Task: estimate the TASK result for substitutional C on the Si site near the interface of SiO2 on the polar faces of 4H-SiC, model 3 (6.4 Å deep in 4H-SiC from interface 2, SiO2 on the (000-1) C face, 4-fold C-coordinated site) (remark: one site in one model; shallow levels aren't counted).
Answer: most stable charge state from the VBM to the CBM of 4H-SiC 0.00 e